First-principles data

Q: What does r2SCAN meta-GGA give for Y₃GaO₆ [No. 36] (evaluated at temperature T = 300 K)?
A: The 50% thermal conductivity accumulation frequency is 67 cm^-1 and the 90% thermal conductivity accumulation frequency is 165 cm^-1.

Q: What does r²SCAN+rVV10 give for Mg₂MnSe₃ [No. 44]?
A: The Mg-projected ⟨ωph⟩ is 250 cm^-1, the Mn-projected ⟨ωph⟩ is 163 cm^-1 and the Se-projected ⟨ωph⟩ is 137 cm^-1.